Calculated properties

| Compound | Space group | Functional | Result |
|---|---|---|---|
| Co(SO4)2 | C2/m | r²SCAN+U+rVV10 | conduction-band effective mass 17.00 mₑ |
| NaCl-type cerium monosulfide | - | r2SCAN meta-GGA | Ce 5d orbital occupancy per atom 2.1; Ce 4f orbital occupancy per atom 1.2; occupied Ce 4f band centre relative to EF -0.53 eV; S 3p orbital occupancy per atom 4.5; occupied S 3p band centre relative to EF -4.73 eV |
| NbTeSe₂ | P2/m | r²SCAN+rVV10 | real permittivity ε′ at 633 nm -3.8; imaginary dielectric function ε2(633 nm) 7.8 |
| HfVNi2Cu2Al2 | P-4m2 | r2SCAN meta-GGA | bare plasma frequency ωpl 2.78 eV; r.m.s. Fermi speed 3.71 ×10⁵ m/s; figure of merit ρ0λ 24.7 ×10⁻¹⁶ Ω m²; plasma frequency along the direction where it is lowest 2.54 eV; maximum Drude plasma frequency 2.90 eV; product of resistivity and electron mean free path along the most favourable axis 23.1 ×10⁻¹⁶ Ω m² |
| La2Cu2Ag3 | C2/m | r2SCAN meta-GGA | colour parameter L* 80; a* value -2; CIE b* 7; C*ab 7 |
| GaInPt₂ | P2₁/m | r2SCAN meta-GGA | ρλ product along the least favorable axis 21.7 ×10⁻¹⁶ Ω m² |
| C₁₆H₁₀O₂S | P1̄ | r²SCAN+rVV10 | energy separation ΔE to the next valence band 0.05 eV |
| Al₂Pd₈Sb | C2/m | r2SCAN meta-GGA | elastic tensor component C44 59.6 GPa; elastic tensor component C55 26.0 GPa; elastic tensor component C66 61.0 GPa; elastic tensor component C15 -1.8 GPa; elastic tensor component C25 4.9 GPa; elastic tensor component C35 -1.5 GPa |
| Y6Fe2Sn | Immm | r2SCAN meta-GGA | mean atoms-in-molecules (AIM) basin volume for Y 22.1 Å^3; mean atoms-in-molecules (AIM) basin volume for Fe 29.3 Å^3; mean atoms-in-molecules (AIM) basin volume for Sn 46.9 Å^3 |
| Pb₂RaS₃ | Immm | r²SCAN+rVV10 | electron density-of-states effective mass 1.1 mₑ; effective density of states in the conduction band at 300 K 3e+19 cm⁻³; splitting between the lowest and second-lowest conduction bands 0.03 eV; mh* 0.45 mₑ; hole DOS effective mass 0.72 mₑ; effective DOS Nv (T = 300 K) 1.5e+19 cm⁻³ |
| SrNb2Ir2 | I4/mmm | r2SCAN meta-GGA | bulk modulus B 141 GPa |
| Sn₂CeLaNa₂ | P6̄m2 | r2SCAN meta-GGA | shortest Ce–Sn distance 3.23 Å; shortest La–Sn distance 3.23 Å; minimum Na–Na interatomic distance 3.30 Å |
| MnGeOSe | P2₁/c | r2SCAN meta-GGA | calculated energy band gap 1.3 eV |
| La₈PSe₄S₃ | R3̄m | r²SCAN+rVV10 | bare intraband plasma frequency ħω_p 3.59 eV; smallest principal value of unscreened ħω_p 2.89 eV; first (lowest) plasmon energy 2.06 eV; width of the transparency window above the plasmon 0.00 eV; LSPR quality factor −ε′/ε″ (λ = 633 nm) 0.57; absorptance averaged over the solar spectrum in the opaque limit 46 % |
| scandium monochloride (ScCl) | R3̄m | r²SCAN+rVV10 | magnetic moment per atom 0.4 μB per atom |
| NbMnO₃F | P2₁/m | r²SCAN+U shifted to the HSE06 gap | absorption threshold for vertical transitions at α = 1 μm⁻¹ 3.86 eV; calculated E_onset − Eg 0.12 eV; absorption threshold for vertical transitions at α = 10 μm⁻¹ 4.16 eV; direct absorption coefficient at 589 nm 0.00 per μm; maximum theoretical PV efficiency for a 0.5-micrometer-thick absorber (direct absorption only) 0.1 % |
| Rh₄SrP₂ | P4₂/mnm | r2SCAN meta-GGA | formation energy per atom -0.8 eV per atom |
| Sc2Ni3CuSi4 | P-4m2 | r2SCAN meta-GGA | dip position in the reflection spectrum 650 nm; reflectivity at the dip 42 % |
| Rb₁₀Te₄S | I4/m | r²SCAN+rVV10 | Rb 4p orbital occupancy per atom 6.0; band center ε_4p − E_VBM of occupied Rb states -10.85 eV; Te 5s orbital occupancy per atom 1.8; band center ε_5s − E_VBM of occupied Te states -8.59 eV; Te 5p orbital occupancy per atom 5.4; band center ε_5p − E_VBM of occupied Te states -0.24 eV |
| ZnRu₆Hf₅ | Immm | r2SCAN meta-GGA | mean imaginary part of the interband dielectric function from 800 to 2500 nm 22 |
| Ce2At3Br3 | P-6 | r²SCAN+rVV10 shifted to the HSE06 gap | long-wavelength refractive index 2.13; electronic dielectric constant 4.54; refractive index at 589 nm 2.20; birefringence in the long-wavelength limit 0.051; birefringence at a wavelength of 589 nm 0.059; Abbe's number 23 |
| Rh₆SrSi₄ | P6̄m2 | r2SCAN meta-GGA | bare intraband plasma frequency ħω_p 3.32 eV; smallest principal value of unscreened ħω_p 3.26 eV; first (lowest) plasmon energy 18.41 eV; absorptance averaged over the solar spectrum in the opaque limit 45 %; daylight transmittance of a 10 nm film 21 %; spectral width of the hyperbolic regime 0.00 eV |
| ZnCuHf | P6̄m2 | r2SCAN meta-GGA | N(EF) with SOC 0.73 per eV per atom; E_coh with spin-orbit coupling 3.99 eV per atom |
| Zr₂Sc | Cmcm | r2SCAN meta-GGA | interband contribution to ε2 at 0.5 eV 53; interband contribution to ε2 at 0.75 eV 45; interband contribution to ε2 at 1 eV 44; interband contribution to ε2 at 1.25 eV 31; interband contribution to ε2 at 1.5 eV 33; interband contribution to ε2 at 2 eV 25 |
| C₁₃H₉NO₃ | P1̄ | HSE06 hybrid DFT | calculated Eg^dir 3.22 eV; calculated fundamental gap including spin–orbit effects 3.22 eV |
| ScVAl | Imma | r2SCAN meta-GGA | g(EF) 0.76 per eV per atom |
| Al₂RhNiLa | P4/nmm | r2SCAN meta-GGA | cell volume per atom 18 Å³ per atom |
| Ba3Pt2As4 | C2/m | r²SCAN+rVV10 | cell volume per atom 26 Å³ per atom |
| Y5NiSb2 | Pnma | r²SCAN+rVV10 | shortest Y–Ni distance 2.72 Å; shortest Y–Sb distance 3.09 Å |
| Zn₂PO₄F | C2/c | r²SCAN shifted to the HSE06 gap | absorption threshold for vertical transitions at α = 1 μm⁻¹ 6.64 eV; calculated E_onset − Eg 1.16 eV; absorption threshold for vertical transitions at α = 10 μm⁻¹ 7.48 eV; direct absorption coefficient at 589 nm 0.00 per μm; maximum theoretical PV efficiency for a 0.5-micrometer-thick absorber (direct absorption only) 0.0 % |
| PS₅Cl | P1 | r2SCAN meta-GGA | Eg (r2SCAN, no SOC) 2.54 eV |
| SnMg₂SrGe | I4mm | r2SCAN meta-GGA | dip position in the reflection spectrum 410 nm; reflectivity at the dip 46 % |